Computed values

Compound & Symmetry & System & Method & Remark & Result \\
\hline
ZrTiGe$_{2}$ & Pmma, orthorhombic & - & GGA-PBEsol & - & formation energy -0.60 eV per atom \\
FrCsPtH$_{2}$ & P4/nmm, tetragonal & (4,4) superlattice & GGA-PBEsol & doubtful & hole mass (harmonic mean over directions) 1.101 m_e \\
HfIrSi & Pnma, orthorhombic & - & HISS & - & density of states within about 0.4 eV of the Fermi level 0.393 states/eV per atom \\
Ru$_{2}$Co$_{2}$Cu$_{2}$AlGa & P4mm, tetragonal & (2,2) superlattice & PET-OMat-S (machine-learned potential) & - & volume 12.5 Å³ per atom \\